Compound; Symmetry; Case; Theory; Result
VCuAl₂; P4/mmm; constrained to the VPtAl₂ lattice; r2SCAN meta-GGA; "mean density of states in a window of roughly ±0.2 eV centred on E_F 0.388 states/eV per atom; mean Fermi speed 3.972 10⁵ m/s; direction-averaged Drude plasma frequency 3.959 eV; basal-plane Drude plasma energy ħω_p 3.834 eV; Drude ħω_p (c-axis component) 4.198 eV; direction-averaged ρλ 17.32 10⁻¹⁶ Ω m²"
CaMoAsO₆; P312; constrained to the BaMoAsO₆ lattice; r2SCAN meta-GGA; mean density of states in a window of roughly ±0.2 eV centred on E_F 0.323 states/eV per atom
BaZnCu; P6̄m2; -; BLYP; "mean density of states in a window of roughly ±0.2 eV centred on E_F 0.655 states/eV per atom; mean Fermi speed 5.472 10⁵ m/s"
ordered Mg₁.₅Zn₀.₅Cu; Cmmm; constrained to the Mg₃Au₂Zn lattice; HSE06 hybrid DFT; mean density of states in a window of roughly ±0.2 eV centred on E_F 0.255 states/eV per atom